First-principles data

compound & symmetry & case & theory & remark & ΔH relative to the CaF₂-type structure [meV per atom] \\
\hline
rutile hafnium(IV) oxide & #136 & external pressure of 9 GPa & vdW-DF-cx & doubtful: it includes the strain energy of another functional's geometry & 112.4 \\
anatase titanium(IV) oxide & - & external pressure of 6 GPa & GGA-PBEsol & doubtful: it includes the strain energy of another functional's geometry & -169.9 \\